Simulation summary

HfZrPd in P4/mmm by DFT-r2SCAN → ε′(633 nm) -1.8, ε″(633 nm) 32
La3PtO7 in No. 63 by DFT-r2SCAN → logarithmic volume derivative of the magnetic moment -0.05, modulus of hydrostatic compression 114 GPa
TlSnSbBr6 in No. 102 by r2SCAN+rVV10 → absolute value of the nuclear quadrupole coupling constant of antimony 57.1 MHz, position of the highest-frequency peak in the antimony NQR spectrum 16.5 MHz
Ga5Sn in No. 71 by DFT-r2SCAN → Ga–Ga nearest-neighbor distance 2.71 angstrom, minimum gallium–tin bond distance d_min 2.77 angstrom